Computed values

orthorhombic Ta<sub>3</sub>Co<sub>4</sub>Ge<sub>2</sub>Si<sub>2</sub> (space group Immm)
functional: PET-OMat-S (machine-learned potential)
formation energy: -0.47 eV per atom

Sc3Zr (space group P4/mmm), (110) surface, 4.5 Å film
functional: LDA
calculated band gap: 0.00 eV

δ′-Ti<sub>2</sub>N (space group I4<sub>1</sub>/amd), Se<sub>N</sub>, 1 out of 10
functional: HSE06
substitution energy: 5.07 eV

Y4BSe3 (space group Cmmm)
functional: r2SCAN
volume: 23.1 Å³ per atom